Simulation summary

ordered Cd0.5Mg0.5S0.5Se0.5 in R3m (+1.5% (0001) biaxial strain) was studied in DFT-PBEsol (remark: doubtful), where its mean electronic relative permittivity equals 5.674 and its long-wavelength refractive index (mean over directions) equals 2.382.
the rubidium sodium hydride RbNa5H6 in P-62m was studied in DFT-PBEsol, where its mean electronic relative permittivity equals 3.275, its long-wavelength refractive index (mean over directions) equals 1.810 and its birefringence (extraordinary less ordinary index) equals 0.006.